First-principles data

a Pd6Ag2S(110) slab [Fm-3m] was studied in r²SCAN, where its workfunction equals 4.7 eV.
Within r²SCAN, a Sr2Rh4PtB4(010) slab [Fmmm] is found to have a workfunction of 2.6 eV.
Within r2SCAN, Reuss's bound at 300 K, KLi3PbO4 [P-1] is found to have a bulk modulus in the Reuss approximation at T = 300 K from the r2SCAN meta-GGA of 60.2 GPa.
an ordered chalcopyrite zinc tin phosphide(213) slab was studied in r2SCAN+rVV10 (remark: may be polar), where its surface energy equals 1.1 J/m².
InSiS3 [P-31m] was studied in HSE06, of the electrons alone, at long wavelengths, where its birefringence Δn equals 0.670 and its RI equals 2.215.
Nb5Cu4Si4 [I4/m] was studied in r²SCAN, where its e-ph-limited resistivity at 300 K, minimised over current direction equals 28.47 μΩ·cm.
Within r²SCAN, Cu2ZnGeTeS3 [Cm] is found to have an optical dielectric constant of 9.70, a lowest optical phonon frequency at Γ of 72 cm⁻¹, a max. Gamma-point phonon frequency (incl. LO/TO splitting) of 364 cm⁻¹ and a maximum eigenvalue of the total (electronic + ionic) static dielectric tensor of 12.8.
Sr4In3Ge [Amm2] was studied in r2SCAN, from the Fermi surface, where its ⟨ħω_p⟩ equals 0.50 eV.
Within r²SCAN, CaMnC [P4_2/nnm] is found to have a calculated E_gap of 0.0 eV.
Within r²SCAN, a La2C2Se(101) slab [C2/c] is found to have a workfunction of 2.5 eV.
Within r2SCAN+rVV10, Ga4Sb3As [I-42m] is found to have a ρ of 5.56 g/cc, an energy relative to the most stable decomposition products of 15 meV atom⁻¹ and an atomisation energy per atom of 3.20 eV/atom.
Within r²SCAN, Sm3Ge2Si2 [Immm] (remark: 4f moments left out) is found to have a magnetic moment of 0.0 Bohr magnetons per atom.
Within r²SCAN, an YCuS2(0001) slab [P6_3/mmc] (remark: may be polar) is found to have a surface energy of 1.6 J/m².
Within r2SCAN+rVV10, AgIn2SbTe2 [I-4m2] is found to have a volume of 34 Å³/atom.
Within r2SCAN+U+rVV10, rhodium(III) bromide (RhBr3) [P6_3/mcm] is found to have a volume of 27 Å³/atom.
a Hf2MoAl3(11-20) slab [P6_3/mmc] was studied in r²SCAN, where its surface energy equals 1.9 J/m².
Cd2TeSe [P-4m2] was studied in r2SCAN's bands fitted to HSE06's (with spin-orbit coupling), where its bandgap of the input band structure (HSE06 with SOC) equals 1.11 eV.
ScPt2Si [Cmcm] was studied in Eliashberg theory (on r2SCAN's linear response, with PBEsol's spin-orbit correction), where its r2SCAN electronic specific heat coefficient γ, including any spin-orbit correction equals 3.13 mJ/(mol K²), its r2SCAN superconducting critical temperature from the anisotropic Eliashberg equations with any spin–orbit coupling (SOC) correction applied equals 0.3 K, its EPC constant λ equals 0.365, its isotropic Eliashberg T_c (r2SCAN, SOC-corrected where applicable) equals 0.0 K, its product λ⟨ω²⟩ of EPC constant and mean square phonon frequency in r2SCAN, with any SOC correction equals 135 meV² and its logarithmically averaged phonon energy ħω_log equals 12.0 meV.
Within r²SCAN, V3C [P6_322] is found to have a magnetic moment of 0.0 Bohr magnetons per atom.
Within r²SCAN, Hf5BN4 [Cmcm] is found to have a ρ of 13.47 g/cc, an energy relative to the most stable decomposition products of 51 meV atom⁻¹, an atomisation energy per atom of 7.44 eV/atom and a density of states at the Fermi level of 0.29 per eV per atom.
Mg3ReN4 [Pmn2_1] was studied in r²SCAN, where its site magnetic moment (max.) equals 0.37 μB, its net magnetization equals 0.11 T and its energy of the lowest non-ferromagnetic order relative to the ferromagnetic state equals 8 meV per magnetic atom.
Within r²SCAN, SrMgAg2 [P6_3/mmc] is found to have a ρ(300 K) for 8 nm × 8 nm wire (r2SCAN, SOC-corrected where applicable) of 18.9 μΩ·cm, an electron transport relaxation time τ_tr at 300 K (Drude model, r2SCAN, incl. any SOC correction) of 14.3 fs, a Ziman resistivity ρ_e-ph at T = 77 K of 2.14 μΩ·cm, a plasma energy ħω_p calculated with r2SCAN, including any SOC shift of 5.66 eV, a phonon-limited TCR at 300 K (r2SCAN, including any SOC correction) of 0.348 % per K and a r2SCAN electrical resistivity anisotropy ratio (max/min, including any SOC correction) of 2.02.
Within G₀W₀@r2SCAN (with r2SCAN's spin-orbit coupling added), ZnInGaO4 [R3m] is found to have a smallest direct bandgap in single-shot GW (G₀W₀) with spin–orbit effects of 3.45 eV and a calculated E_g,dir − E_g (G0W0+SOC) of 0.00 eV.
Within r²SCAN, PZT 50/50 (Pb2ZrTiO6) [R3] is found to have a modulus of rigidity of 31 GPa and an E-modulus of 84 GPa. When PbZr0.5Ti0.5O3 (alloy) is measured, the shear modulus is 30 GPa (ceramic, sample possibly porous).